DFT results

formula & symmetry & system & theory & remark & result & observed \\
\hline
KCdBiCl$_6$ & P312 & neutral Cl self-interstitial ($\mathrm{Cl_{i}}$), calculated in a cell of 27 atoms & r²SCAN & - & total spin moment m$_s$ of the cell 1 Bohr magnetons; largest single-site spin moment (m$_{max}$) 0.481 Bohr magnetons & - \\
Sc$_5$Pd$_4$Al & - & (101) film, slab thickness ca. 10 Å, Miller indices {510} in the underlying cubic lattice, Ni substitution at the outermost Pd positions & r²SCAN & - & vacuum work function 3.73 eV & - \\
NaGeP & P3m1 & neutral Ge-on-P antisite, 72-atom cell & HSE & - & calculated largest energy gap near the Fermi level 0.550 eV; total spin moment m$_s$ of the cell 1 Bohr magnetons; largest single-site spin moment (m$_{max}$) 0.142 Bohr magnetons & - \\
Ca$_4$GeTe$_2$S$_3$ & C2 & - & PET-OMAD-S (machine-learned potential) & - & average volume per atom 25.6 Å³/atom & - \\
ordered In$_{0.2}$Ga$_{0.6}$Al$_{0.2}$Sb & P1 & - & GGA-PBEsol & - & calculated highest occupied to lowest unoccupied eigenvalue gap 0.097 eV & - \\
PdZrMoSe6 & Cm & - & MS1 & - & electronic DOS in a window of about ±0.2 eV centered on the Fermi energy 0.228 states/eV per atom & - \\
(1 0 0)-oriented Sc$_2$Mn$_2$Ga$_2$C surface & C2/m & 13.0 Å thick film & HSE & - & magnetic moment per atom 1.12 μB per atom & - \\
Cd3HgTe4 & Pmm2 & Zn substituting for Cd (site 2 of 2), 1 in 12 & HSE & - & calculated largest energy gap near the Fermi level 1.139 eV; calculated highest occupied to lowest unoccupied eigenvalue gap 1.139 eV & Cd0.75Hg0.25Te (alloy, F-43m): optical gap = 1.15 eV (film, electrodeposited as x = 0.72, annealed at 300 C with Hg loss, optical absorption) \\
Cd2SnGeAs4 & I-42m & (100) surface, 14.7 Å film & r²SCAN & - & surface energy 0.68 J/m² & - \\
La$_2$RhBi$_4$ & P$\bar{4}$m2 & - & HSE & - & electronic DOS in a window of about ±0.4 eV centered on the Fermi energy 0.548 states/eV per atom & - \\
Nb$_5$W$_4$ & I4/mmm & - & r²SCAN+SOC & - & electronic DOS in a window of about ±0.2 eV centered on the Fermi energy 0.750 states/eV per atom & - \\
ordered Hf$_{0.75}$Zr$_{0.25}$Re$_2$ & P3m1 & - & r²SCAN & - & average volume per atom 17.1 Å³/atom & - \\
Fe$_2$Pt & Fd$\bar{3}$m & - & r²SCAN & - & unit cell dimension a 6.778 Å & - \\
Pd5Au & Cmmm & (100) surface, 7.8 Å film & HSE & - & calculated band gap 0.00 eV & - \\
LiNbO3-type zinc metatitanate & R3c & Ca at the Zn position ($\mathrm{Ca_{Zn}}$), 1 in every 8 substituted & r²SCAN & - & unit cell dimension a 5.144 Å; cell length c 13.68 Å; mean dopant-site bond length (CN = 6) 2.317 Å; relative change in volume per atom 1.439 % & - \\
Ag2HfCl6 & P-31m & sheet, 1 layer & HISS+SOC & - & calculated minimum direct band gap 4.994 eV & - \\
Sc2Rh6B & Fm-3m & (111) surface, 4.6 Å film & r²SCAN & - & electronic DOS in a window of about ±0.2 eV centered on the Fermi energy 1.011 states/eV per atom & - \\
(0 1 0)-oriented Sr$_2$ScZrO$_6$ surface & P2$_1$/c & 5.8 Å thick film & r²SCAN & - & electronic DOS in a window of about ±0.2 eV centered on the Fermi energy 0.954 states/eV per atom & - \\
(1 1 0)-oriented Tl$_5$BiTe$_4$ surface & C2/m & 8.8 Å thick film & r²SCAN & - & EA 3.44 eV & - \\
Co$_7$Ge$_3$Si & P3m1 & Sb at the Ge position ($\mathrm{Sb_{Ge}}$) (8-fold site), 16.7% Sb-doped & PBEsol+DMFT & - & maximum PM-phase persistent d-shell moment 0.511 Bohr magnetons; largest instantaneous d-shell magnetic moment 1.497 Bohr magnetons & - \\
6H-silicon carbide & - & O at the C position ($\mathrm{O_{C}}$) (site 3 of 3), 1 in every 24 substituted & SCAN+rVV10 & doubtful: it includes the strain energy of another functional's geometry & energy of substitution -0.51 eV & - \\
Sc$_8$AsPS$_4$ & Amm2 & - & r²SCAN & - & D$_{calc}$ 3.692 g/cm^3; average distance from each atom to its closest neighbor 2.531 Å; unit cell dimension a 12.19 Å; b lattice parameter 3.670 Å; cell length c 11.94 Å; mean nearest-neighbour (NN) distance of arsenic for a coordination number of 6 2.772 Å & - \\
ordered Hf$_{1.5}$Ti$_{1.5}$CN$_2$ & P4mm & - & r²SCAN & - & electronic DOS in a window of about ±0.4 eV centered on the Fermi energy 0.290 states/eV per atom & - \\
Nb$_4$GeSe$_8$ & P$\bar{1}$ & neutral Se monovacancy ($\mathrm{V_{Se}}$) (site 1 of 4), relative to the pure elements, supercell of 26 atoms & r²SCAN & doubtful: it includes the strain energy of another functional's geometry & defect formation energy 3.08 eV & - \\
Ru$_2$PtAl$_3$ & Cmmm & neutral N in an interstitial position ($\mathrm{N_{i}}$), relative to the pure elements, supercell of 24 atoms & LDA & doubtful: it includes the strain energy of another functional's geometry & defect formation energy 0.82 eV & - \\
Hf$_5$Cr$_3$Zn$_4$N$_4$ & Cm & - & r²SCAN & doubtful: the cells may differ in a second way, such as a distortion that only some of them made, so their differences needn't come from the stated change & D$_{calc}$ 10.12 g/cm^3; average distance from each atom to its closest neighbor 2.257 Å; unit cell dimension a 26.78 Å; b lattice parameter 3.123 Å; cell length c 5.374 Å; lattice angle β of the conventional cell 94.09 deg & - \\
(1 0 0)-oriented Ba$_2$MgAs$_2$ surface & Cmc2$_1$ & 6.8 Å thick film & GGA-PBEsol & - & vacuum work function 3.18 eV & - \\
NaTmS2O8 & P21/m & - & HSE & - & calculated band gap 4.76 eV & - \\
LiBaInCl$_6$ & P312 & neutral Cl self-interstitial ($\mathrm{Cl_{i}}$), relative to the pure elements, supercell of 27 atoms & GGA-PBEsol & - & defect formation energy 0.66 eV & - \\
La$_3$YGa$_4$ & P4/mmm & neutral La monovacancy ($\mathrm{V_{La}}$) (14-fold site), calculated in a cell of 32 atoms & GGA-PBEsol & - & electronic DOS in a window of about ±0.4 eV centered on the Fermi energy 0.741 states/eV per atom & - \\
Ta$_2$V$_3$Ni & R$\bar{3}$m & neutral Ni monovacancy ($\mathrm{v_{Ni}}$), calculated in a cell of 24 atoms & OFR2 & - & electronic DOS in a window of about ±0.4 eV centered on the Fermi energy 1.181 states/eV per atom & - \\
zinc-blende BP & F-43m & Cu substituting for B, 1 in 27 & r²SCAN-L & doubtful & total spin moment m$_s$ of the cell 0.294 Bohr magnetons; largest single-site spin moment (m$_{max}$) 0.047 Bohr magnetons & - \\